DFT results

NbWMo₂ in Cmm2 by PBE -> density of states within about 0.4 eV of the Fermi level 0.542 states/eV per atom
beta-tin Si in I4₁/amd, neutral O interstitial (Oᵢ), cell size N_atoms = 32 by LDA (remark: doubtful: the k-mesh, or the interpolation on it, may be too coarse) -> density of states within about 0.4 eV of the Fermi level 0.371 states/eV per atom
TaNbWC3 in I4mm by LDA -> density of states within about 0.4 eV of the Fermi level 0.367 states/eV per atom
cubic antiperovskite MgCNi₃ by PBE (remark: doubtful) -> density of states within about 0.4 eV of the Fermi level 0.688 states/eV per atom